Calculated properties

At the r2SCAN+rVV10 level, the reaction NMe2* → NMe* + CH3* (ligand's decomposition on a metal; following HNMe2 → NMe2* + H) on Rh(111) surface, no adsorbates or surface termination groups (0.99 nm² slab cell) (remark: not checked against measurements; r2SCAN+rVV10's magnetism here may be an artefact) shows a ΔE_rxn of -0.15 eV and an E_rxn to the product, at the best site located of -0.41 eV.
According to RPBE//rev-vdW-DF2, the decomposition of surface-bound SiCl₄ to surface-bound SiCl₃ and Cl on Si-terminated PtSi(011) (b < a < c) bearing an Pt precoverage of 10.1 per nm² (simulation cell of 1.58 nm² in the surface plane) (remark: not checked against measurements; the surface itself rearranges; an adsorbed state may be short-lived) has a reaction energy E_rxn, non-interacting separate adsorbates of -1.38 eV.
According to r2SCAN+rVV10//rev-vdW-DF2, the reaction Mo(Cp)* + H* → Mo* + CpH* on Mo/N-terminated β-Mo2N(001) (remark: this method puts whole depositions too far uphill) has a reaction energy E_rxn, non-interacting separate adsorbates of 0.87 eV.
According to optB88-vdW//rev-vdW-DF2, the reaction CH2CCH* → CH2* + CHC* on Al-terminated NiAl(100) (remark: not checked against measurements) has a reaction energy E_rxn, non-interacting separate adsorbates of 0.20 eV.
According to r2SCAN+rVV10//rev-vdW-DF2, the reaction ZrHCp2Cl* + H* → ZrCp2Cl* + H2* on Al-terminated D023-ZrAl3(110) (remark: this method puts whole depositions too far uphill) has a reaction energy E_rxn, non-interacting separate adsorbates of 0.83 eV.
According to HSE06-D3(BJ)//r2SCAN+rVV10, the reaction CBr4(g) → CBr3* + Br* (dissociative adsorption; CBr3 goes to the Al adatom and Br to the N rest atom) at an adatom and the nearest rest atom (bare Al and bare N) on clean AlN(000-1)-2×2 with Al adatoms (1.00 nm² cell) (remark: not checked against measurements) has an E_rxn (product vs. separated reactants) of -2.98 eV.
According to r2SCAN+rVV10, the reaction Cl(g) + H* → HCl(g) (abstraction by a radical) at a surface Sn atom next to Ge on H-terminated Ge(001)-(2×1) (2.56 nm² slab cell) (remark: not checked against measurements) has a ΔE_rxn from the separated reactants to the separated products of -1.77 eV, a pre-desorption reaction energy, from separated reactants to adsorbed products of -1.97 eV and a ΔE_des of the gaseous product of 0.20 eV.
According to r2SCAN on r2SCAN+rVV10 geometries, the reaction Si-N + HBr → Si-Br + H-N of one molecule with one Si-N bond in amorphous Hf2Si2O5N2 (lowest found in a search over such bonds) (remark: the same calculation in r2SCAN+rVV10 missed its lab check on reaction energies; a learned potential made the glass; the search is unsure in glasses with a metal) has an energy of reaction from the separated gas molecule and glass, negative when energetically favored of -0.13 eV.
At the optB88-vdW//rev-vdW-DF2 level, decomposition of adsorbed cyclic CCH₂CH₂CHCHCH₂CH₂CH into adsorbed cyclic CCH₂CHCHCHCH₂CH₂CH plus adsorbed H on θ-CuAl₂(101) with Al/Cu termination (remark: not checked against measurements) shows a reaction energy E_rxn, non-interacting separate adsorbates of 0.09 eV.
At the rev-vdW-DF2 level, the dissociation of adsorbed N₂H₄ into 2 adsorbed NH₂ on Ir(211) with 9.1 preadsorbed NH per nm² (simulation cell of 1.09 nm² in the surface plane) (remark: not checked against measurements; the layer rearranges into a higher form than its reference, and a lower one may exist) shows a reaction energy E_rxn, non-interacting separate adsorbates of -0.97 eV.
According to ωB97M-V//r2SCAN+rVV10, the reaction SiH2Cl* + H* → SiH2* + HCl(g) (elimination from an adsorbed fragment; the group's Cl leaves with the other site's H) at the two atoms of one dimer (Ge-SiH2Cl and Ge-H) on Ge(001)-(2×1):H surface, apart from the reacting sites (2.56 nm² slab cell) (remark: not checked against measurements) has a reaction energy including product desorption, at the best site found of 2.16 eV.
At the r2SCAN on r2SCAN+rVV10 geometries level, the reaction Si-Si + HCl → Si-Cl + H-Si of one molecule with one Si-Si bond in amorphous SiOₓ with x = 1.75 (modelled as Si40O70) (at one 2.3 Å bond picked for a low product, with the attacked Si bonded to 3 O and 1 Si, and the leaving Si to 3 O and 1 Si at angles of 110°, 110° and 111° to the bond) (remark: the same calculation in r2SCAN+rVV10 missed its lab check on reaction energies; the glass is a bond-switching model) shows an energy of reaction from the separated gas molecule and glass, negative when energetically favored of -0.72 eV.
According to rev-vdW-DF2//r2SCAN+rVV10, the ligand transfer F* + Al(CH3)3 → CH3* + AlF(CH3)2, which hands CH3 to a top In atom (originally bonded to 3 O and 3 F; already with 1 CH3 in place of as many F) on fluorinated In₂O₃(111) surface of the bixbyite phase at a F coverage of 3.4 nm⁻² (lateral cell area of 1.78 nm²) (remark: not checked against measurements; other bonds change too) has a ΔE_rxn (separated reactants → separated products) of -0.29 eV, an energy of the adsorbed product state with respect to the separated reactants of -2.37 eV and an energy change on desorption of the gaseous product of 2.08 eV.
According to rev-vdW-DF2, splitting of WO(C₂H₄)Cl₃* into co-products WOCl₃* and C₂H₄* on the (110) face of tungsten (remark: this method puts whole depositions too far uphill) has a reaction energy E_rxn, non-interacting separate adsorbates of -0.81 eV.
At the HSE06-D3(BJ)//r2SCAN+rVV10 level, the reaction C(CH3)3* → H* + CH2C(CH3)2(g) (β-hydride elimination; the group's β H atom goes to the Ga atom that bore the alkyl) at a threefold atom at the trench's edge and the dimer atom that it bears (Ga-C(CH3)3 and bare As) on β2(2×4) GaAs (001) slab with an otherwise bare surface (2.55 nm² slab cell) (remark: not checked against measurements) shows a reaction energy to the separated products of 1.50 eV, a ΔEr to the adsorbed product state, prior to desorption of 0.97 eV and a ΔE_des of the gaseous product of 0.54 eV.
At the RPBE//rev-vdW-DF2 level, the reaction Hf(N(CH3)2)4(NH2)* → Hf(N(CH3)2)4* + NH2* on Hf/N-terminated HfN(100) (remark: this method puts whole depositions too far uphill) shows a reaction energy E_rxn, non-interacting separate adsorbates of 0.45 eV.
According to rev-vdW-DF2 on r2SCAN+rVV10 geometries, the reaction Si-C + HCl → Si-Cl + H-C of one molecule with one Si-C bond in amorphous SiOCN containing 11 atomic percent hydrogen (modeled as Si₄₀O₄₀N₁₈C₁₀H₁₄) (1.88 Å bond taken as typical, attacked Si (2 O, 1 N, 1 C), leaving C (4 Si, at 105°, 111° and 122° to the bond)) (remark: the same calculation in r2SCAN+rVV10 missed its lab check on reaction energies; the glass is a bond-switching model) has an energy of reaction from the separated gas molecule and glass, negative when energetically favored of 0.68 eV.
At the optB88-vdW//rev-vdW-DF2 level, the bond-breaking step that turns adsorbed CH₂CC into adsorbed CHCC plus hydrogen adatom on Al/Ru-terminated RuAl(110) (remark: not checked against measurements) shows a reaction energy E_rxn, non-interacting separate adsorbates of -0.10 eV.
According to optB88-vdW//rev-vdW-DF2, the reaction CH3OH* → CH3* + OH* on Ru(10-15) precovered with 1.8 (Cp) per nm² (1.69 nm² cell) (remark: not checked against measurements) has a reaction energy E_rxn, non-interacting separate adsorbates of -1.55 eV.
According to rev-vdW-DF2, the CH₃NC* → CH₂NC* + H* step on Ni-terminated δ-Ni₂Si(100), indexed with b < a < c, at an Si precoverage of 15.3 nm⁻² (simulation cell of 1.05 nm² in the surface plane) (remark: not checked against measurements) has a reaction energy E_rxn, non-interacting separate adsorbates of 0.08 eV.
According to RPBE//rev-vdW-DF2, the elementary step SiH₂Cl₂* → SiHCl₂* + H* on the Si termination of Mo₃Si(110) at 17.7 nm⁻² Mo precoverage (simulation cell of 1.35 nm² in the surface plane) (remark: not checked against measurements; an adsorbed state may be short-lived; it may split as it lands) has a reaction energy E_rxn, non-interacting separate adsorbates of -2.57 eV.
At the HSE06-D3(BJ)//r2SCAN+rVV10 level, the reaction BH2* + H* → BH* + H2(g) (elimination from an adsorbed fragment; the group's H leaves with the other site's H) at neighbouring atoms of two dimers in one row (Si-BH2 and Si-H) on otherwise H-covered Si(001)-2×1 (2.36 nm² cell) (remark: not checked against measurements) shows a reaction energy to the separated products of 1.19 eV.
At the rev-vdW-DF2 level, Cl elimination from adsorbed SiBr₂Cl₂ to adsorbed SiBr₂Cl on Si-terminated ZrSi₂(021) (lattice axes c < a < b) (remark: not checked against measurements) shows a reaction energy E_rxn, non-interacting separate adsorbates of -1.71 eV.
At the rev-vdW-DF2 level, Ta(CH₃)₂(NH)Cl₂(a) + H(a) → Ta(CH₃)(NH)Cl₂(a) + CH₄(a) on an ε-TaN(10-11) slab terminated by N atoms (remark: this method puts whole depositions too far uphill) shows a reaction energy E_rxn, non-interacting separate adsorbates of -0.36 eV.
According to r2SCAN+rVV10, the etch step (*N)2(*NH)SiCl + HCl(g) + H2O(g) → (*N)2SiCl2···*NH2 + H2O(g) (HCl adding across the Si-N back bond (to *NH), with H2O as the proton's relay) on β-phase Si₃N₄ (0001) surface functionalized with chlorine at 6.0 atoms/nm² and NH at 6.0 groups/nm² (periodic slab with a lateral area of 1.50 nm²) (remark: not checked against measurements; the by-product is still bonded) has an energy change on forming the adsorbed products from the separated reactants of 1.38 eV and an E_des of the gaseous product of 0.38 eV.
At the optB88-vdW//rev-vdW-DF2 level, conversion of surface-bound cyclo[CH₂CH₂CHCHCH₂CHCHCH] to cyclo[CCHCH₂CH₂CHCHCH₂CH] by O adatoms, with OH* as co-product, on Pt(111) (remark: not checked against measurements) shows a reaction energy E_rxn, non-interacting separate adsorbates of 0.14 eV.
According to optB88-vdW//rev-vdW-DF2, the reaction HCHO* → CH2* + O* on Mo(110) precovered with 6.2 Br per nm² (1.12 nm² cell) (remark: not checked against measurements) has a reaction energy E_rxn, non-interacting separate adsorbates of -1.82 eV.
At the optB88-vdW//rev-vdW-DF2 level, the elementary step SiH₃Cl* → SiH₃* + Cl* on the Si termination of TaSi₂(10-12) at 6.5 nm⁻² I precoverage (simulation cell of 1.53 nm² in the surface plane) (remark: not checked against measurements; the surface itself rearranges; an adsorbed state may be short-lived; the layer rearranges into a higher form than its reference, and a lower one may exist; the search may have missed a lower arrangement of the layer) shows a reaction energy E_rxn, non-interacting separate adsorbates of 1.31 eV.
At the r2SCAN+rVV10//rev-vdW-DF2 level, SiClI* → SiI* + Cl* on Si-terminated HfSi(210) (b < c < a) (remark: not checked against measurements) shows a reaction energy E_rxn, non-interacting separate adsorbates of -0.28 eV.
At the ωB97M-V//r2SCAN+rVV10 level, the ligand transfer Cl* + H(Me2amd) → Me2amd* + HCl (Me2amd = N,N'-dimethylacetamidinate), which hands Me2amd to a top Ga atom (originally bonded to 3 N and 2 Cl) on GaN(0001) with 75 % Cl coverage relative to top-layer Ga (lateral cell area of 1.05 nm²) (remark: not checked against measurements; the polar slab has an unscreened field) shows an overall reaction energy for the lowest-energy surface structure found, separated reactants to separated products of -0.03 eV.
At the HSE06-D3(BJ)//r2SCAN+rVV10 level, the etch step *ZnF2 + *O + HF(g) + H2O(g) → *ZnF2-F + *O-H + H2O(g), where F is shared with Zn and Zn (HF splitting its H-F bond over ZnF2 and O, with H2O as the proton's relay) on fluorinated wurtzite ZnO(0001), with 5.6 bridging F per nm² (lateral cell area of 1.08 nm²) (remark: not checked against measurements; other bonds change too; the polar slab has an unscreened field; the product isn't quite the equation's) shows a ΔE_rxn (separated reactants → separated products) of -0.74 eV, an energy of the adsorbed product state with respect to the separated reactants of -1.79 eV and an energy change on desorption of the gaseous product of 1.06 eV.
At the HSE06-D3(BJ)//r2SCAN+rVV10 with a CCSD(T) cluster correction level, the etch step (*C)3Si• + ClF3(g) → (*C)3SiF + ClF2(g) (the dangling bond taking F from ClF3) on H/4H-SiC(0001) at a coverage of one H on every surface Si site (periodic slab with a lateral area of 0.98 nm²) (remark: not checked against measurements; a structure isn't fully relaxed; on the hexagonally stacked one of this polytype's two terraces) shows a ΔE (separated reactants → separated products) of -4.76 eV.